DFT results

Al₃Ga₂Ba₃ (P6₃/mmc, hexagonal) (DFT-r2SCAN optimised crystal structure) was studied in HSE06 + Boltzmann transport with a constant mean free path (remark: not checked against measurements), where its [ρ(B) − ρ(0)]/ρ(0) (orbital, B ⊥ J, mean of three axes, Bλ = 100 T nm) equals 2.2 %, its [ρ(B) − ρ(0)]/ρ(0) (orbital, B ⊥ J, mean of three axes, Bλ = 1000 T nm) equals 47 %, its ordinary (orbital) longitudinal magnetoresistance averaged over three axes at a field–mean-free-path product of 100 T nm equals 1.1 % and its ordinary (orbital) longitudinal magnetoresistance averaged over three axes at a field–mean-free-path product of 1000 T nm equals 15 %. Within PBE0-D3(BJ)/SMD//B3LYP-D4, aqueous-phase Si–O bond scission by HF + H₃O⁺ in the SiO₂ model cluster SiF₃-OSi(OH)₃ (reactants plus 3 explicit H2O, preformed etchant complex conc. 1 M, associative mechanism) (remark: this method missed its lab check) is found to have a Gibbs free energy barrier at 25 °C (largest rise from the reactants or any preceding minimum) of 47.1 kJ/mol and a log10 of the reaction rate per bond in 1/s from the Eyring equation at 25 °C with the preassociated etchant complex at 1 M of 4.5. Within RPBE//rev-vdW-DF2, cyclo[C(CH2CH3)(SiI2)CHCHCHCH] adsorbed on Ni/Si-terminated NiSi(010) (axes b < a < c) (remark: the same calculation in rev-vdW-DF2 missed its lab check; some starts fell apart, so it may be short-lived) is found to have an E_form using CH₄, SiH₄, HI and H₂ gases as references of 5.94 eV. the Br-loss channel forming SiBrI₂⁻ in DEA to gaseous SiBr₂I₂ was studied in CCSD(T)//ωB97X-D3(BJ) (remark: not checked against measurements), where its thermochemical reaction threshold ΔE(0 K) equals 0.39 eV. Within RPBE//r2SCAN+rVV10, a full inhibitor layer of phenol (bound by phenol → C6H5O* + ½ H2) on bare Mo(110) slab (1.54 nm² slab cell, inhibitor loading 2.6 molecules/nm²) (remark: r2SCAN+rVV10 missed its lab check on layers' densities and losses) is found to have a mean energy of reaction per molecule of -1.11 eV and a reaction energy for re-adsorption of the most weakly bound molecule of -0.37 eV. Within rev-vdW-DF2, O* on Ru(0001) with 3.9 pre-adsorbed CO* per nm² (surface cell area 1.02 nm²) is found to have a shortest O–Ru bond length between adsorbate and surface of 1.98 angstrom. one Ru atom adsorbed on free-standing monolayer graphene with a pentagon-heptagon grain boundary of tilt angle 21.8° was studied in RPBE on r2SCAN+rVV10 geometries (remark: the same calculation in r2SCAN+rVV10 missed its lab check), where its binding strength at the deepest site, measured from the isolated atom (positive if bound) equals 1.10 eV, its energy of the transition state for crossing the sheet, with the free atom as zero equals 2.86 eV, its energy at the most stable site relative to an adatom on the pristine sheet equals -0.19 eV and its relative energy of the pass-through transition state (zero: adatom on pristine sheet) equals 3.77 eV. Within ωB97M-V//ωB97X-D3(BJ), the gas-phase dissociation SnEtCl → SnCl + C2H5 (remark: not checked against measurements) is found to have an energy required to break the bond at T = 0 K of 2.15 eV.